When the reaction CHC(C)CH(O)CC* → CHC(C)CHO* + C2* on Ir(100) is calculated with optB88-vdW//rev-vdW-DF2 (remark: the same calculation in rev-vdW-DF2 missed its lab check), the activation barrier from the adsorbed reactant is 0.31 eV.

We ran optB88-vdW//rev-vdW-DF2 on the reaction CH3OH* → CH3* + OH* on Ru(10-15) precovered with 8.9 O per nm² (1.35 nm² cell) (remark: the same calculation in rev-vdW-DF2 missed its lab check on clean surfaces' barriers; the search may have missed a lower arrangement of the layer) and found that its activation barrier from the adsorbed reactant is 1.73 eV, its energy of the transition state relative to the gas-phase reactant is 0.56 eV and its energy of the transition state less that on the clean surface, both relative to the gas is 0.39 eV.

We ran optB88-vdW//rev-vdW-DF2 on SiClCH3* → SiCH3* + Cl* on the Mo/Si-terminated (110) surface of tetragonal MoSi2 (remark: the same calculation in rev-vdW-DF2 missed its lab check) and found that its activation barrier from the adsorbed reactant is 0.01 eV.

We ran r2SCAN+rVV10//rev-vdW-DF2 on the reaction Rh(EtCp)(cod)* → Rh(cyclo[C(CHCH3)CHCHCHCH])(cod)* + H* on Rh(211) precovered with 7.9 O per nm² (1.78 nm² cell, cod: 1,5-cyclooctadiene) (remark: the same calculation in rev-vdW-DF2 missed its lab check on clean surfaces' barriers; the barrier may be too high, as the path starts above the reactants' lowest state; the surface itself rearranges; the layer rearranges into a higher form than its reference, and a lower one may exist; the slab's lower magnetic state isn't used) and found that its activation barrier from the adsorbed reactant is 1.33 eV.

We ran rev-vdW-DF2 on the reaction CH3* → CH2* + H* on Al/Cu-terminated θ-CuAl2(101) (remark: this method missed its lab check) and found that its activation barrier from the adsorbed reactant is 1.35 eV.

When Al(CH3CH(CH2)CH3)2(EtCp)(a) → Al(CH3CH(CH2)CH3)(EtCp)(a) + CH3CH(CH2)CH3(a) on aluminum-terminated RuAl(100) is calculated with r2SCAN+rVV10//rev-vdW-DF2 (remark: the same calculation in rev-vdW-DF2 missed its lab check; an adsorbate's ring lies on the surface, and has nearly left its metal), the activation barrier from the adsorbed reactant is 0.41 eV.

When the fragmentation of surface-bound SiHCH2CHCH2 into CH2CHCH2 and SiH adsorbates on NiSi(010) (Ni and Si in the terminating layer, unit cell edges b < a < c) is calculated with RPBE//rev-vdW-DF2, the activation barrier from the adsorbed reactant is 0.93 eV.

When SiH2I2(a) → SiHI2(a) + H(a) on Si-terminated t-WSi2(112) predosed to a coverage of 14.5 F atoms/nm² (1.24 nm² cell) is calculated with RPBE//rev-vdW-DF2 (remark: the surface itself rearranges; the layer rearranges into a lower form than its reference; the layer has a lower arrangement that the search missed; counts from the reactant's rearranged layer; may include a further rebuilding of the surface; only an estimate, as no saddle converged; the reactant is unbound in this method, so this means little), the activation barrier from the adsorbed reactant is 2.25 eV.

When Cl atom transfer from adsorbed Al(C2H5)Cl2 to the Al-terminated Ni2Al3(10-11) surface, leaving Al(C2H5)Cl* is calculated with rev-vdW-DF2 (remark: this method missed its lab check), the activation barrier from the adsorbed reactant is 0.37 eV and the energy of the transition state relative to the gas-phase reactant is -2.04 eV.

When the reaction Ni(tmeda)Cl2* → NiCl2* + tmeda* on Al/Ni-terminated NiAl(110) precovered with 7.3 CH3 per nm² (1.64 nm² cell, tmeda: tetramethylethylenediamine) is calculated with rev-vdW-DF2 (remark: this method missed its lab check on clean surfaces' barriers; DFT didn't follow the whole path), the activation barrier from the adsorbed reactant is 0.76 eV.

When the cleavage of adsorbed Si2H6 to adsorbed SiH3SiH2 plus adsorbed H on Ru/Si-terminated CsCl-type RuSi(110) precovered to 6.2 CO per nm² (0.97 nm² cell) is calculated with optB88-vdW//rev-vdW-DF2 (remark: the same calculation in rev-vdW-DF2 missed its lab check on clean surfaces' barriers; an adsorbate has partly split; an adsorbed state may be short-lived; it may split as it lands; the saddle has no imaginary mode on a rigid slab; the top lies below the separated reactants or products), the activation barrier from the adsorbed reactant is -0.03 eV.

We ran RPBE//rev-vdW-DF2 on the reaction AlH3(N(CH3)3)* → AlH2(N(CH3)3)* + H* on Mo(110) precovered with 8.0 Cl per nm² (1.12 nm² cell) (remark: the layer rearranges into a higher form than its reference, and a lower one may exist; it may split as it lands; the barrier may be too high, as the path starts above the reactants' lowest state; the saddle has no imaginary mode on a rigid slab) and found that its activation barrier from the adsorbed reactant is 0.42 eV.